DFT results

We ran r2SCAN meta-GGA on the Sc_Al defect in aluminum nitride and found that its distance from the Sc atom to its nearest neighbour, N (charge +1) is 2.02 Å, its displacement of the Sc atom from the lattice site (charge +1) is 0.12 Å, its distance from the Sc atom to its nearest neighbour, N (charge 0) is 2.05 Å and its displacement of the Sc atom from the lattice site (charge 0) is 0.06 Å.